Calculated properties

compound	symmetry	case	method	result
scandium zinc nitride (Sc<sub>2</sub>ZnN)	Cmcm, #63	(001) facet, 4.4 Å thick film	optB88-vdW	N(E) within ~0.2 eV of E<sub>F</sub> 0.813 states/eV per atom
tantalum vanadium oxide (Ta<sub>2</sub>VO<sub>6</sub>)	C2/m, #12	-	LMBJ	largest atomic spin magnetic moment 2.700 Bohr magnetons
RuCu3Al8	Pm-3m	Zn substituting for Cu, 1 in 6	r²SCAN+SOC	N(E) within ~0.4 eV of E<sub>F</sub> 0.389 states/eV per atom
Nb<sub>2</sub>RuAl<sub>3</sub> intermetallic	P6<sub>3</sub>/mmc, #194	-	DFT (PBEsol)	cell volume per atom 15.2 Å^3/atom